Computed values

* gaseous SiHBr⁺, doublet, cation of: bromosilylene: ωB97X-D3(BJ) zero-point energy 0.205 eV
* gaseous PH2(NHMe)⁺, doublet, cation of: (methylamino)phosphine: ωB97X-D3(BJ) zero-point energy 1.982 eV